| compound | symmetry | case | theory | remark | smallest-magnitude principal value of the ¹⁷⁷Hf hyperfine tensor [MHz] | intermediate-magnitude principal value of the ¹⁷⁷Hf hyperfine tensor [MHz] | principal component of A(¹⁷⁷Hf) with the largest absolute value [MHz] |
|---|---|---|---|---|---|---|---|
| monoclinic HfO$_{2}$ | P2$_{1}$/c | point defect Sc$_{\mathrm{Hf}}$, charge +1, spin 1, about C1 symmetry, nucleus: Hf with 7 O at 2.04 to 2.24 Å, 2.16 Å from the atom with the most spin | hybrid DFT (HSE06) | a lower, rearranged state exists; the isotropic part lacks core polarization | -8.35 | -8.59 | -9.69 |
| wurtzite AlN | - | S$_{\mathrm{N}}$–Hf$_{\mathrm{Al}}$ complex, charge +1, spin 1/2, about Cs symmetry, nucleus: Hf with 4 N at 2.03 to 2.40 Å and 1 S at 2.41 Å, part of the defect and with the most spin | hybrid DFT (HSE06) | hardly checked against measurements for such a metal; the orbital term is left out, and may be large; the isotropic part lacks core polarization | -32.6 | -36.6 | -69.8 |
| HfSiO4 | I41/amd | Sn on Hf's site, charge -1, spin 1/2, about D2d symmetry, nucleus: Hf with 8 O at 2.08 to 2.32 Å, 3.61 Å from the atom with the most spin, mean of 4 alike | hybrid DFT (HSE06) | this charge is never the stable one; the isotropic part lacks core polarization | -1.57 | -1.63 | -1.66 |